{"formula": "SnAg2TeS2", "sg": "Cmc21", "xc": "r2SCAN+rVV10 and r2SCAN", "average LO phonon energy [meV]": 23}
{"formula": "rock-salt aluminium nitride", "xc": "r2SCAN", "average LO phonon energy [meV]": 112}
{"formula": "CaIrO3-type magnesium metagermanate", "xc": "r2SCAN", "average LO phonon energy [meV]": 77}
{"formula": "CaSr2BN3", "sg": "P4/mmm", "xc": "r2SCAN", "average LO phonon energy [meV]": 40}
{"formula": "cubic spinel zinc orthogermanate", "sg": "Fd-3m", "xc": "r2SCAN", "average LO phonon energy [meV]": 70}
{"formula": "Sr4Se3S", "sg": "R-3m", "xc": "r2SCAN+rVV10 and r2SCAN", "average LO phonon energy [meV]": 28}
{"formula": "delta-GeS2", "sg": "I41/acd", "xc": "r2SCAN+rVV10 and r2SCAN", "average LO phonon energy [meV]": 41}
{"formula": "BaLiB3S6", "sg": "Cc", "xc": "r2SCAN", "average LO phonon energy [meV]": 29}